According to DFT-PBEsol, cubic perovskite strontium hafnate (initialized in Pm-3m symmetry) has a length of lattice vector a of 4.096 Å, a mass per unit volume of 7.591 g cm⁻³, an average nearest-neighbor distance of 2.218 Å and a minimum Hf–neighbor distance d_min of 2.048 Å. Experimentally, it has a = 4.08 Å (E2_1 (perovskite type), listed as cubic, diffraction). Experimentally, SrHfO3 (perovskite) has a density of 7.74 g/cm³ (from unit-cell volume). At the r2SCAN+rVV10 level, beta-tin selenide shows a length of lattice vector a of 4.251 Å, a lattice constant b of 11.81 Å, a c-axis lattice parameter of 4.233 Å, a mass per unit volume of 6.181 g cm⁻³, an average nearest-neighbor distance of 2.706 Å and a shortest Se–X distance (X in the first shell) of 2.706 Å. Experimentally, SnSe (Pnma) has a density of 6.179 g/cm³. At the DFT-PBEsol level, Fe7Pt2Ni5 (P4/mmm) shows a length of lattice vector a of 2.568 Å, a c-axis lattice parameter of 24.84 Å, a mass per unit volume of 10.90 g cm⁻³ and an average nearest-neighbor distance of 2.501 Å. At the r2SCAN+D3(BJ) level, NbSn2S6 (C2/m) (-1.5% uniaxial strain along [001]) shows a length of lattice vector a of 13.34 Å, a lattice constant b of 3.558 Å, a c-axis lattice parameter of 8.576 Å, a mass per unit volume of 4.372 g cm⁻³, an average nearest-neighbor distance of 2.505 Å and a shortest Nb–X distance (X in the first shell) of 2.469 Å. According to DFT-r2SCAN, Ag2CdSnS2Se2 (Fmm2) has a length of lattice vector a of 8.204 Å, a lattice constant b of 8.418 Å, a c-axis lattice parameter of 12.15 Å, a mass per unit volume of 5.296 g cm⁻³ and an average nearest-neighbor distance of 2.506 Å. At the DFT-r2SCAN level, Ta10Nb3 (P-1) shows a length of lattice vector a of 5.480 Å, a lattice constant b of 5.495 Å, a c-axis lattice parameter of 8.085 Å, a mass per unit volume of 14.75 g cm⁻³, an average nearest-neighbor distance of 2.841 Å and a shortest Nb–X distance (X in the first shell) of 2.820 Å. According to DFT-PBEsol, MnPd4CuGa2 (P4/mmm) (P = 6 GPa) has a length of lattice vector a of 4.375 Å, a c-axis lattice parameter of 5.605 Å, a mass per unit volume of 10.58 g cm⁻³, an average nearest-neighbor distance of 2.597 Å, a shortest Mn–X distance (X in the first shell) of 2.599 Å and a longest Mn bond length in the first coordination shell of 3.094 Å. According to r2SCAN+D3(BJ), Mo2Re2S7Se (P3m1) (at 1 GPa) has a length of lattice vector a of 3.199 Å, a c-axis lattice parameter of 24.06 Å, a mass per unit volume of 6.758 g cm⁻³, an average nearest-neighbor distance of 2.400 Å, a shortest Re–X distance (X in the first shell) of 2.372 Å and a longest Re bond length in the first coordination shell of 2.390 Å.